* monoclinic Y8Ag2Ga in #12: LDA (remark: doubtful: it includes the strain energy of another functional's geometry) formation energy -0.2 eV/atom
* RbGaBiH in P3m1, neutral H vacancy, 36-atom cell, from the pure elements: r2SCAN formation energy 0.7 eV
* monoclinic InGaSTe in #6, neutral Ga on the In site (next to 1 In and 3 S), supercell size: 32 atoms, reference: pure elements: PBEsol+D3(BJ) (remark: doubtful: it includes the strain energy of another functional's geometry) formation energy 0.0 eV
* monoclinic InAl4As3Sb2 in #8, neutral Sb vacancy defect (site 2 of 2), periodic cell with 30 atoms: r2SCAN calculated widest gap near the Fermi level 0.264 eV, calculated gap between filled and empty levels 0.000 eV
* GdB2, thin film exposing the (11-20) face, approx. thickness 8 Å, Hf instead of the outermost Gd: PBEsol mean distance to the nearest neighbour 2.027 Å, height between the outermost atoms 6.178 Å, distance from a replaced site to the nearest atom of the rest of the film 2.573 Å
* tetragonal Sc4AsSe3 in #139, Sb dopant on an As site, 1 out of 4: TM (remark: doubtful: it includes the strain energy of another functional's geometry) substitution energy 1.3 eV
* hexagonal Sc6PtSe2 in #189: MACE-MPA-0 (machine-learned potential) shear modulus (Hill average) 31.69 GPa, Young's modulus (Hill average) 84.15 GPa, elastic constant C11 117.5 GPa, elastic constant C12 73.40 GPa, elastic constant C13 62.28 GPa, elastic constant C33 105.3 GPa
* rhombohedral ScHCl in #166, neutral Cl vacancy defect, periodic cell with 24 atoms: rVV10 density of states within about 0.4 eV of the Fermi level 0.248 states/eV per atom